Simulation summary

When La₇SnCl₁₂ (space group R3̄) is calculated with r2SCAN+rVV10, the occupation n_5p per Sn atom is 3.0, the band center ε_5p − EF of occupied Sn states is -1.97 eV, the occupation n_3p per Cl atom is 5.4 and the band center ε_3p − EF of occupied Cl states is -6.06 eV.
We ran r²SCAN on Na₃AgHf₂Se₆ (space group C2/m) and found that its occupation n_4d per Ag atom is 9.9, its mean energy of the filled silver 4d states measured from the valence band edge is -3.01 eV, its occupation n_5d per Hf atom is 2.6, its occupation n_4p per Se atom is 4.9 and its mean energy of the filled selenium 4p states measured from the valence band edge is -2.52 eV.
When GaCrNbO₆ (space group P4₂nm) is calculated with r2SCAN+U, the occupation n_4s per Ga atom is 0.5, the mean energy of the filled gallium 4s states measured from the valence band edge is -6.45 eV, the occupation n_4p per Ga atom is 0.7, the mean energy of the filled gallium 4p states measured from the valence band edge is -4.56 eV, the occupation n_3d per Cr atom is 3.9 and the mean energy of the filled chromium 3d states measured from the valence band edge is -3.12 eV.
When L12 Mg₃In (space group Pm3̄m) is calculated with r²SCAN, the occupation n_5s per In atom is 1.7, the band center ε_5s − EF of occupied In states is -5.62 eV, the occupation n_5p per In atom is 3.6 and the band center ε_5p − EF of occupied In states is -2.48 eV.
When La₂IrAgIn (space group P2₁/m) is calculated with r²SCAN, the occupation n_5d per La atom is 2.1, the band center ε_5d − EF of occupied La states is -2.26 eV, the occupation n_4f per La atom is 0.2, the band center ε_4f − EF of occupied La states is -1.89 eV, the occupation n_5d per Ir atom is 8.0 and the band center ε_5d − EF of occupied Ir states is -2.63 eV.
When Ba3PdGa3 (space group Cmcm) is calculated with r²SCAN, the occupation n_4p per Ga atom is 2.7 and the band center ε_4p − EF of occupied Ga states is -1.99 eV.
We ran r²SCAN on Sc₅Sb₄Se (space group Immm) and found that its occupation n_4p per Se atom is 4.8 and its band center ε_4p − EF of occupied Se states is -4.67 eV.
We ran r²SCAN on magnesium tetraboride (MgB₄) (space group Pnma) and found that its occupation n_2p per B atom is 2.7 and its mean energy of the filled boron 2p states measured from the valence band edge is -5.89 eV.
When TlCd2NpO6 (space group R3) is calculated with r²SCAN, the occupation n_6d per Np atom is 1.8, the mean energy of the filled neptunium 6d states measured from the valence band edge is -4.02 eV, the occupation n_5f per Np atom is 3.5, the mean energy of the filled neptunium 5f states measured from the valence band edge is -2.40 eV, the occupation n_2p per O atom is 4.7 and the mean energy of the filled oxygen 2p states measured from the valence band edge is -2.61 eV.
When CaAs₂I₈ (space group P1̄) is calculated with r2SCAN+rVV10, the occupation n_4s per As atom is 1.9, the mean energy of the filled arsenic 4s states measured from the valence band edge is -10.15 eV, the occupation n_4p per As atom is 2.8, the occupation n_5p per I atom is 5.2 and the mean energy of the filled iodine 5p states measured from the valence band edge is -1.40 eV.
We ran r²SCAN on thallium(I) orthovanadate (Tl₃VO₄) (space group Imm2) and found that its occupation n_6s per Tl atom is 1.7, its mean energy of the filled thallium 6s states measured from the valence band edge is -3.27 eV, its occupation n_6p per Tl atom is 0.7, its mean energy of the filled thallium 6p states measured from the valence band edge is -3.01 eV, its occupation n_3d per V atom is 3.0 and its mean energy of the filled vanadium 3d states measured from the valence band edge is -3.33 eV.
We ran r2SCAN+rVV10 on C₂₄H₃₈N₂O₄ (space group P1̄) and found that its occupation n_2p per C atom is 2.9, its mean energy of the filled carbon 2p states measured from the valence band edge is -4.69 eV, its occupation n_1s per H atom is 0.6, its mean energy of the filled hydrogen 1s states measured from the valence band edge is -5.03 eV, its occupation n_2p per O atom is 4.7 and its mean energy of the filled oxygen 2p states measured from the valence band edge is -2.42 eV.
We ran r2SCAN+U on Gd₅Co₂O₁₂ (space group P1) and found that its occupation n_2p per O atom is 4.8 and its mean energy of the filled oxygen 2p states measured from the valence band edge is -2.19 eV.
When CmMoO4Cl (space group Pc) is calculated with r²SCAN, the occupation n_2p per O atom is 4.7, the mean energy of the filled oxygen 2p states measured from the valence band edge is -2.80 eV, the occupation n_3p per Cl atom is 5.4 and the mean energy of the filled chlorine 3p states measured from the valence band edge is -1.41 eV.
When Cs₂Pa₂Se₅ (space group Cmce) is calculated with r2SCAN+rVV10, the occupation n_5p per Cs atom is 6.0, the mean energy of the filled cesium 5p states measured from the valence band edge is -9.56 eV, the occupation n_6d per Pa atom is 2.5, the occupation n_5f per Pa atom is 1.7, the mean energy of the filled protactinium 5f states measured from the valence band edge is -1.38 eV and the occupation n_4p per Se atom is 4.6.
We ran r²SCAN on MgZrPtAu (space group F4̄3m) and found that its occupation n_4d per Zr atom is 3.2, its band center ε_4d − EF of occupied Zr states is -2.90 eV, its occupation n_5d per Pt atom is 9.1, its band center ε_5d − EF of occupied Pt states is -3.50 eV, its occupation n_5d per Au atom is 9.6 and its band center ε_5d − EF of occupied Au states is -5.38 eV.
When Sr₂YFe₂GaO₇ (space group Cc) is calculated with r2SCAN+U, the occupation n_4p per Ga atom is 0.8, the mean energy of the filled gallium 4p states measured from the valence band edge is -4.97 eV, the occupation n_2p per O atom is 5.2 and the mean energy of the filled oxygen 2p states measured from the valence band edge is -3.65 eV.
We ran r²SCAN on Sr₃Pt₈Bi (space group R3m) and found that its occupation n_5d per Pt atom is 9.1, its band center ε_5d − EF of occupied Pt states is -3.11 eV, its occupation n_6s per Bi atom is 1.9, its band center ε_6s − EF of occupied Bi states is -11.27 eV, its occupation n_6p per Bi atom is 3.2 and its band center ε_6p − EF of occupied Bi states is -3.76 eV.
When Tl₂PuSnSe₄ (space group P2/m) is calculated with r2SCAN+rVV10, the occupation n_6s per Tl atom is 1.9, the band center ε_6s − EF of occupied Tl states is -4.85 eV, the occupation n_6p per Tl atom is 1.0, the occupation n_6d per Pu atom is 2.2, the occupation n_5f per Pu atom is 5.2 and the band center ε_5f − EF of occupied Pu states is -1.57 eV.
When Pd₂Pt₉In (space group P4/mmm) is calculated with r²SCAN, the occupation n_5p per In atom is 2.1 and the band center ε_5p − EF of occupied In states is -4.86 eV.
We ran r²SCAN on Sr₂Sc₂Ge₂O (space group I4/mmm) and found that its occupation n_2p per O atom is 5.0 and its band center ε_2p − EF of occupied O states is -5.88 eV.
We ran r2SCAN+U on yttrium nickelate (YNiO₃) (space group P6₃cm) and found that its occupation n_4d per Y atom is 1.2, its band center ε_4d − EF of occupied Y states is -3.02 eV, its occupation n_3d per Ni atom is 8.0, its band center ε_3d − EF of occupied Ni states is -3.70 eV, its occupation n_2p per O atom is 5.0 and its band center ε_2p − EF of occupied O states is -2.54 eV.
When UPtAl (space group P-62m) is calculated with r²SCAN, the occupation n_3p per Al atom is 2.0 and the band center ε_3p − EF of occupied Al states is -3.08 eV.
When NaBa₂ReN₄ (space group P2₁/m) is calculated with r²SCAN, the occupation n_5p per Ba atom is 6.0, the mean energy of the filled barium 5p states measured from the valence band edge is -11.60 eV, the occupation n_5d per Re atom is 4.5, the mean energy of the filled rhenium 5d states measured from the valence band edge is -3.69 eV, the occupation n_2p per N atom is 4.3 and the mean energy of the filled nitrogen 2p states measured from the valence band edge is -1.75 eV.